breakdown of CHNC already adsorbed on iridium (111) into CH* and CN*; optB88-vdW//rev-vdW-DF2 (remark: not checked against measurements); reaction energy with each species adsorbed separately -0.62 eV